DFT results

We ran RPBE//r²SCAN+rVV10 on RuO4 adsorbed on Ru(0001), with a full layer of H in fcc hollows (1.01 nm² cell) (remark: not checked against measurements; a lower, reacted state exists; includes a rearrangement of the surface) and found that its E$_{ads}$ of the molecule (negative = bound) is 0.53 eV.
When H2 adsorbed on TiN(111), with a full layer of O in the places of the next N, and H on one O in three, carrying the product of O-H* + CoCp2 → O-Co(C5H5)* + CpH (supercell area of 0.93 nm²) is calculated with optB88-vdW//r²SCAN+rVV10 (remark: not checked against measurements; the precursor's own reaction is doubtful), the E$_{ads}$ of the molecule (negative = bound) is -0.14 eV.
When MoCl5 adsorbed on a full inhibitor layer of phenylphosphonic acid (bound by PhPO3H2 → PC6H6O3* + ½ H2; 2.0 per nm²) on bare W(110) (1.48 nm² cell) is calculated with optB88-vdW//r²SCAN+rVV10 (remark: not checked against measurements; the adsorbed precursor is ionized, so this holds only at about one per cell), the E$_{ads}$ of the molecule (negative = bound) is -2.49 eV.
When bis(acetylacetonato)dioxomolybdenum adsorbed on a full inhibitor layer of bis(dimethylamino)dimethylsilane (bound by SiMe2(NMe2)2 + H* → SiC4H12N* + C2H7N; 1.8 per nm²), less one molecule per cell, on non-crystalline Al$_{2}$O$_{3}$ with 7.2 surface OH groups per square nanometer (supercell area of 1.11 nm²) is calculated with optB88-vdW//r²SCAN+rVV10 (remark: not checked against measurements; crowded by its periodic images; one patch of a glass that a learned potential made; the slab has a lower form), the E$_{ads}$ of the molecule (negative = bound) is -2.18 eV.
When bis(ethylcyclopentadienyl)ruthenium adsorbed on a full inhibitor layer of aniline (bound by aniline + OH* → C6H6N* + H2O; 4.6 per nm²), less one molecule per cell, on hydroxylated m-HfO$_{2}$($\bar{1}$11) (2.3 terminal OH/nm², 2.3 bridging OH/nm²) (supercell area of 1.31 nm²) is calculated with HSE06-D3(BJ)//r²SCAN+rVV10 (remark: not checked against measurements), the E$_{ads}$ of the molecule (negative = bound) is -0.84 eV.
We ran ωB97M-V//r²SCAN+rVV10 on tetrakis(ethylmethylamido)hafnium adsorbed on amorphous Si$_{3}$N$_{4}$ slab terminated by F (4.3 per nm²) and NH (4.3 per nm²) (supercell area of 1.16 nm²) (remark: not checked against measurements; crowded by its periodic images; one patch of a glass that a learned potential made; the slab has a lower form) and found that its E$_{ads}$ of the molecule (negative = bound) is -1.51 eV.
When tris(acetylacetonato)ruthenium adsorbed on disordered RuO$_{2}$/Ru(0001) with 3.8 OH nm⁻², a stand-in for ruthenium's native oxide (supercell area of 1.57 nm²) is calculated with RPBE//r²SCAN+rVV10 (remark: not checked against measurements; its electronic state is in doubt; one patch of a glass that a learned potential made), the E$_{ads}$ of the molecule (negative = bound) is 0.84 eV.
We ran optB88-vdW//r²SCAN+rVV10 on GaCl3 adsorbed on a full inhibitor layer of (dimethylamino)trimethylsilane (bound by SiMe3(NMe2) + H* → SiC3H9* + C2H7N; 2.8 per nm²) on amorphous SiO2 with 4.1 OH per nm² (1.45 nm² cell) (remark: not checked against measurements; one patch of a glass that a learned potential made; the slab has a lower form) and found that its E$_{ads}$ of the molecule (negative = bound) is -0.73 eV.